Simulation summary

formula & symmetry & case & functional & remark & result \\
\hline
Si & - & substitutional silver impurity neighboring a hydrogen interstitial, charge -1, spin 1/2, about Cs symmetry, nucleus: Si with 4 Si at 2.35 to 2.36 Å, 3.8 Å from the atom with the most spin, mean of 2 alike, the higher in axial coupling's size of 2 such & r2SCAN on HSE06 geometries & not fully relaxed; the isotropic part lacks core polarization & isotropic ²⁹Si hyperfine coupling a -13.2 MHz; axial ²⁹Si hyperfine coupling b (A∥ = a + 2b) -2.20 MHz \\
Mo(CH2CHCH2)Cp(CO)2 adsorbed on Mo(110) precovered with 11.4 H per nm² & - & 1.75 nm² cell & rev-vdW-DF2 & this method missed its lab check on clean surfaces; an adsorbed state may be short-lived & adsorption energy (negative if bound) -3.38 eV \\
a-SiO₂ with an OH site density of 4.1 sites/nm² & - & reaction O-[C6H15Si]* + Ru(EtCp)2 → O-Ru(EtCp)* + [C6H15Si]EtCp (Ru(EtCp)2 = bis(ethylcyclopentadienyl)ruthenium) at a full inhibitor layer of butyl(dimethylamino)dimethylsilane (bound by SiMe2(nBu)(NMe2) + H* → SiC6H15* + C2H7N; 2.1 per nm²), less one molecule per cell,, simulation cell cross-section 1.45 nm² & ωB97M-V//r2SCAN+rVV10 & not checked against measurements; one patch of a glass that a learned potential made; the slab has a lower form & reaction energy (from the separated reactants to the adsorbed products) 2.44 eV; reaction energy (from the separated reactants to the separated products) 3.57 eV \\
rutile SnO₂ & P4₂/mnm, no. 136 & calcium atom occupying a tin lattice site, charge state -2, free-carrier scattering neglected, directionally averaged & PBEsol (partly with r2SCAN force constants) + T-matrix and Boltzmann transport & the same calculation in r2SCAN missed its lab check on dopants that give free carriers; the defect's scattering is probably a little low & threshold defect concentration (lowering the lattice thermal conductivity at 300 K by 10%) 4.2e+19 cm⁻³; threshold defect concentration (lowering the lattice thermal conductivity at 300 K by 50%) 6.4e+20 cm⁻³ \\
Al & Fm-3m & O-P pair (interstitial O and P on Al's site), 108-site supercell & r2SCAN & - & O-P distance (in the most stable configuration found) 3.18 Å \\
bare a-Al₂O₃ surface & - & surface O atom (bonded to H and 2 Al; level with the adsorbate-free surface's top heavy atom) beside reacted HCl (split into Cl (on Al) and H (on O)), at a coverage of 0.90/nm² & r2SCAN on r2SCAN+rVV10 geometries & one small patch, and a learned potential made the glass; other products may be lower & Bader charge of O (ground state) -1.51 e; Bader charge of O (with the core hole, counting its charge) -0.88 e \\
dissociative ionization of gaseous TaF₄Cl into TaF₃Cl + F⁺ + 2 e⁻ by electron impact & - & - & r2SCAN-D4//ωB97X-D3(BJ) & not checked against measurements & thermochemical threshold energy at 0 K 23.52 eV \\
CN(ads) on W(110) & - & cell cross-section 1.14 nm^2 & rev-vdW-DF2 & a forced packing, past saturation & mean formation energy per adsorbate (7.9 per nm², against CH4(g), NH3(g) and H2(g)) 1.06 eV \\
Si(001)-(2×1):H surface, apart from the reacting sites & - & reaction H* + Br* → HBr(g) (recombinative desorption) at the two atoms of one dimer (Si-H and Ge-Br), periodic surface cell, 2.36 nm² & ωB97M-V//r2SCAN+rVV10 & r2SCAN+rVV10 missed its lab check on barriers; the saddle may be that of another motion & activation barrier 2.53 eV; reverse barrier (from the adsorbed products) 0.01 eV; overall barrier (largest rise from any state to a later one, desorption included) 2.78 eV \\
reduced-density amorphous InGaZnO₄ (ρ = 5.24 g cm⁻³) & - & In atom (neighbours O at 2.01, 2.06, 2.06 and 2.15 Å; nearest metal Zn at 3.00 Å; 5.1 Å from the defect) at an O vacancy (charge +1; the missing O was bonded to 2 Ga and 2 Zn; nearest metals Ga at 1.7 Å, Ga at 1.9 Å, Zn at 2.5 Å, Zn at 3.3 Å and Zn at 3.7 Å) & LAK on r2SCAN geometries & not checked against measurements; a learned potential made the glass; the isotropic part lacks core polarization; this form is never the stable one in HSE06 & isotropic ¹¹⁵In hyperfine coupling 146 MHz; principal ¹¹⁵In hyperfine value (smallest in size) 140 MHz; principal ¹¹⁵In hyperfine value (middle in size) 141 MHz; principal ¹¹⁵In hyperfine value (largest in size) 158 MHz \\
the gas-phase dissociation BeS⁺ → Be + S⁺ & - & - & ωB97M-V//ωB97X-D3(BJ) & not checked against measurements & dissociation energy at 0 K 4.70 eV \\
gas-phase dissociative ionization e⁻ + InH2(NMe3) → InH2⁺ + NMe3 + 2 e⁻ & - & - & B2GP-PLYP-D3(BJ)//ωB97X-D3(BJ) & not checked against measurements & thermochemical threshold energy at 0 K 7.48 eV \\
shorted ZrO₂ FeCAP (Pca21 phase, (001) orientation) with RuAl(110) on both sides & - & thickness 8 cation planes, CsCl-structured RuAl strained in plane to the ferroelectric, atomically sharp interfaces, monodomain, polarization with respect to the cubic fluorite phase & PBEsol on r2SCAN+rVV10 geometries & the same calculation in HSE06 missed its lab check & electron barrier (interface that the polarization points away from) 1.34 eV; electron barrier (interface that the polarization points toward) 1.51 eV; hole barrier (interface that the polarization points away from) 2.50 eV; hole barrier (interface that the polarization points toward) 2.33 eV \\
gaseous WHF2 & - & name: difluorohydridotungsten & PBE0-D3(BJ)//ωB97X-D3(BJ) & not checked against measurements; a ground state's spin is unsure & vertical ionization energy 8.75 eV; adiabatic ionization energy 8.23 eV; vertical electron affinity 0.80 eV; adiabatic electron affinity 1.01 eV; anion vertical detachment energy 1.52 eV \\
monoclinic HfO₂ & P2₁/c, no. 14 & cobalt atom occupying a hafnium lattice site, charge -2, spin 3/2, about C1 symmetry, nucleus: O with 3 Hf at 2.09 to 2.20 Å and 1 Co at 2.27 Å, 2.27 Å from the atom with the most spin & HSE06 & - & principal ¹⁷O hyperfine value (smallest in size) -6.09 MHz; principal ¹⁷O hyperfine value (middle in size) -6.24 MHz; principal ¹⁷O hyperfine value (largest in size) -13.1 MHz; core-polarization part of the isotropic ¹⁷O hyperfine coupling 1.20 MHz \\
diffusion of In along the fcc Cu Σ5 (210)[001] symmetric tilt GB & - & - & RPBE & the same calculation in r2SCAN missed its lab check & migration barrier of the In interstitial or interstitialcy (along [001]) 1.07 eV; migration barrier of the In interstitial or interstitialcy (along [1-20]) 1.07 eV \\
HfO₂:(Y,F) in the polar Pca2₁ phase, 3.12% cation-site Y and 1.56% anion-site F & - & mechanically free, single SQS configuration Hf₃₁YO₆₃F, uniform polarization flip, spacer layers turn polar and polar layers turn into spacers & r2SCAN & not checked against measurements; another path to the same state is lower & switching barrier 69.9 meV per formula unit \\
near-interface O vacancy with added NH, for a-Al₂O₃ on a-InGaZnO₄ & - & at a depth of 1.5 Å in amorphous InGaZnO₄ from interface 1 & HISS & one site in one model; a nearby site is lower; a lower state of another sort isn't counted; a lower structure may be missing; the passivant doesn't stay bonded at the defect; includes a wider rearrangement of the stack; not checked against measurements & binding energy (positive if bound) relative to a free NH radical (Fermi level at the VBM of amorphous InGaZnO4) 6.88 eV \\
wurtzite AlN alloyed with Dy at 16.7% of the cation sites & - & zero stress, single Al₄₀Dy₈N₄₈ SQS, monodomain state & LDA & not checked against measurements & elastic constant C11 313 GPa; elastic constant C12 142 GPa; elastic constant C13 124 GPa; elastic constant C33 284 GPa; elastic constant C44 91 GPa \\
gas-phase dissociative ionization e⁻ + RuEt → Ru + C2H5⁺ + 2 e⁻ & - & - & ωB97M-V//ωB97X-D3(BJ) & not checked against measurements; a species has a lower, rearranged form; an atom's spin-orbit lowering may be too small & thermochemical threshold energy at 0 K 10.14 eV \\
gas-phase dissociative electron attachment e⁻ + GeH2(iBu) → GeH(iBu)⁻ + H & - & - & PBE0-D3(BJ)//ωB97X-D3(BJ) & not checked against measurements & thermochemical threshold energy at 0 K 1.47 eV \\
dissociation of gas-phase HfCl₄(CO)⁺ into HfCl₃(CO)⁺ and Cl & - & - & ωB97M-V//ωB97X-D3(BJ) & not checked against measurements & dissociation energy at 0 K 1.22 eV \\
hafnon (HfSiO₄) & - & vacant silicon site, charge +1, spin 3/2, about Cs symmetry, nucleus: O with 1 O at 1.31 Å and 2 Hf at 2.15 to 2.79 Å, 5.59 Å from the atom with the most spin & DD-PBE0 on HSE06 geometries & this charge is never the stable one; a lower, rearranged state exists; the state is in doubt; the ground state is unsure & isotropic ¹⁷O hyperfine coupling a -14.0 MHz; axial ¹⁷O hyperfine coupling b (A∥ = a + 2b) -27.7 MHz; quadrupole coupling eQVzz/h of ¹⁷O -13.8 MHz; net spin on the atom (in its Voronoi cell) 0.463 electrons \\
O-covered Ir(111) (0.25 ML, fcc sites, 2×2) & - & C atom (bonded to 2 H, C and S) of intact adsorbed EtSH, at a coverage of 0.98/nm² & r2SCAN+rVV10 & - & bond length C-H 1.09 Å; bond length C-C 1.52 Å; bond length C-S 1.83 Å; height above the adsorbate-free surface's top heavy atom 2.0 Å \\